DFT results

We ran MS2 on a platinum substitutional on palladium in Cl6Cs2PbPd (Fm-3m, cubic) (1 in 4) (remark: doubtful: it includes the strain energy of another functional's geometry) and found that its substitution energy is 1.1 eV.
When a lithium substitutional on zinc in CdO3SnZn (P2_1/m, monoclinic) (1 in 4) is calculated with MACE-MPA-0+D3(BJ) (machine-learned potential) (remark: doubtful: it relaxed to a cell whose proportions differ from the given one's by over 8%), the substitution energy is -1.1 eV.